Simulation summary

When neutral interstitial Mn (Mn_i) in Mn3WO6 [#148] (40-atom cell, from the pure elements) is calculated with HSE (remark: not the ground state), the defect formation enthalpy ΔH_f is 2.13 eV.